{"compound": "O8 Pb6 Si1", "space_group": "F4̄3m, no. 216", "method": "DD-r2SCANH with spin-orbit coupling", "calculated band gap [eV]": 3.73}